Simulation summary

r²SCAN run on CaIrO3 in Pnma, at 300 K finished: median free path (heat carriers) = 33 nm, median speed (heat carriers) = 2.9 km/s, median lifetime (heat carriers) = 10 ps
r²SCAN + SOC run on La3CuSnSe7 in P63, free carriers (electrons) finished: Seebeck coefficient at 900 K (doping 1e+18 per cm³) = -671 μV/K, Seebeck coefficient at 900 K (doping 1e+19 per cm³) = -474 μV/K, Seebeck coefficient at 900 K (doping 1e+20 per cm³) = -278 μV/K, Seebeck coefficient at 900 K (doping 1e+21 per cm³) = -94 μV/K
r²SCAN run on melilite-type Eu2MgSi2O7, at 300 K finished: frequency below which heat is carried (50%) = 41 cm-1, frequency below which heat is carried (90%) = 337 cm-1
r²SCAN run on Mg3ZnO4 in Cm finished: mean on site force constant (Mg) = 220 N/m, mean on site force constant (Zn) = 175 N/m, mean on site force constant (O) = 211 N/m
r²SCAN run on InGaTeO6 in P-31c, at 600 K finished: frequency below which heat is carried (50%) = 75 cm-1, frequency below which heat is carried (90%) = 195 cm-1
r²SCAN + SOC run on Ba4YCuW2O12 in P4/mmm (remark: The undoped crystal's own electrons and holes change the coefficient by 10 μV/K or more up to 10²⁰ per cm³ at 300 K, up to 10²¹ at 600 K and up to 10²¹ at 900 K, and the second set's often at heavier doping and lower temperature too. Those values, of which some even have their sign reversed, hang on the gap, and on giving electrons and holes the same relaxation time. r2SCAN usually makes a gap too narrow. HSE06 gives these bands a gap of 1.37 eV) finished: undoped carriers of each sign (300 K) = 1.1e+19 per cm³, undoped carriers of each sign (600 K) = 7.6e+19 per cm³, undoped carriers of each sign (900 K) = 1.8e+20 per cm³
r²SCAN run on TaW in Fd-3m finished: energy of formation = -0.1 eV per atom
r²SCAN run on LaNiP in P63/mmc (remark: without LO-TO splitting) finished: top optical phonon = 285 cm⁻¹
r²SCAN run on ZrNi2Si2 in I4/mmm finished: superconducting temperature at other mu star (0.10) = 0.00 K, superconducting temperature at other mu star (0.16) = 0.00 K
r²SCAN run on cubic SrF2 in Fm-3m finished: electron Frohlich coupling = 3.82, electron polaron binding = 194 meV, electron polaron mass = 1.3 m_e, hole Frohlich coupling = 9.52, mean longitudinal polar phonon = 48 meV
r²SCAN run on In3AlN4 in Cm (remark: signs depend on the cell's orientation) finished: second-harmonic coefficient (d33) = 23.5 pm/V, second-harmonic coefficient (d32) = 20.9 pm/V, second-harmonic coefficient (d12) = 19.8 pm/V, second-harmonic coefficient (d31) = -13.0 pm/V, second-harmonic coefficient (d11) = 1.26 pm/V, second-harmonic coefficient (d13) = 0.43 pm/V
r²SCAN + SOC run on Ba2SrGa2As4 in C2/m, electrons (remark: The undoped crystal's own electrons and holes change the coefficient by 10 μV/K or more up to 10¹⁸ per cm³ at 300 K, up to 10¹⁹ at 600 K and up to 10²⁰ at 900 K, and the second set's often at heavier doping and lower temperature too. Those values hang on the gap, and on giving electrons and holes the same relaxation time. r2SCAN usually makes a gap too narrow. HSE06 gives these bands a gap of 0.44 eV) finished: Seebeck coefficient at 300 K (doping 1e+18 per cm³) = -283 μV/K, Seebeck coefficient at 300 K (doping 1e+19 per cm³) = -261 μV/K, Seebeck coefficient at 300 K (doping 1e+20 per cm³) = -109 μV/K, Seebeck coefficient at 300 K (doping 1e+21 per cm³) = -12 μV/K
r²SCAN run on TlPTeO5 in P-1, at 300 K finished: lattice thermal conductivity (a) = 1.6 W/(m K), lattice thermal conductivity (b) = 0.70 W/(m K), lattice thermal conductivity (c) = 0.78 W/(m K)
r²SCAN run on Ba2TeO5 in C2 (remark: signs depend on the cell's orientation) finished: Pockels coefficient (r61) = -0.37 pm/V, Pockels coefficient (r12) = -0.22 pm/V
r²SCAN + SOC run on β-copper(I) iodide in P63mc, valence-band holes finished: Seebeck coefficient at 300 K (doping 1e+18 per cm³) = 482 μV/K, Seebeck coefficient at 300 K (doping 1e+19 per cm³) = 292 μV/K, Seebeck coefficient at 300 K (doping 1e+20 per cm³) = 139 μV/K, Seebeck coefficient at 300 K (doping 1e+21 per cm³) = 40 μV/K
r²SCAN run on Ba2RuH6 in Fm-3m finished: mean phonon frequency (Ba) = 90 cm-1, mean phonon frequency (Ru) = 166 cm-1, mean phonon frequency (H) = 1006 cm-1
r²SCAN+rVV10 and r²SCAN run on AgAlP2S6 in C2 finished: mean longitudinal polar phonon = 34 meV
r²SCAN run on MgZnGeO4 in P4122, at 300 K finished: lattice thermal conductivity = 17 W/(m K), isotopically pure lattice thermal conductivity = 18 W/(m K), lattice thermal conductivity in 100 nm grains = 8.0 W/(m K), lattice thermal diffusivity = 5.9 mm²/s, isochoric heat capacity = 2.94 MJ/(m³ K), heat capacity weighted anharmonic linewidth percent of frequency = 1.2
PBEsol + SOC run on HfCuSi2 in P4/nmm finished: superconducting gap = 0.021 meV, London penetration depth = 52 nm, coherence length = 4000 nm, Sommerfeld coefficient with phonon enhancement = 4.7 mJ/(K² mol of formula units), states of both spins at Fermi level = 0.36 per eV per atom, plasma energy = 4.4 eV
r²SCAN run on D022 NbAl3 in I4/mmm finished: nearest neighbours (Al–Al) = 2.71 Å, nearest neighbours (Nb–Al) = 2.71 Å
r²SCAN and r²SCAN+rVV10 run on gallium(III) telluride in Imm2 finished: refractive indices for light polarised (along a) = 3.122, refractive indices for light polarised (along b) = 3.103, refractive indices for light polarised (along c) = 3.098
r²SCAN+U and HSE06 run on perovskite sodium nickel fluoride finished: strongest infrared line = 436 cm-1, strongest infrared line's intensity = 176 km/mol, total infrared intensity = 964 km/mol, highest polar longitudinal frequency = 537 cm-1
r²SCAN+rVV10 run on BaIn2Te4 in P4/nbm finished: highest phonon frequency = 195 cm-1, mean phonon frequency = 98 cm-1, Debye temperature of the mean phonon frequency = 188 K, widest phonon gap = 7 cm-1, zero point energy = 18.2 meV/atom, isochoric specific heat at 298 K = 0.194 J/(g K)
HSE06 + SOC run on Ca2Ga2Se2S3 in P-3m1, valence-band holes finished: Seebeck coefficient at 300 K (doping 1e+18 per cm³) = 517 μV/K, Seebeck coefficient at 300 K (doping 1e+19 per cm³) = 321 μV/K, Seebeck coefficient at 300 K (doping 1e+20 per cm³) = 154 μV/K, Seebeck coefficient at 300 K (doping 1e+21 per cm³) = 35 μV/K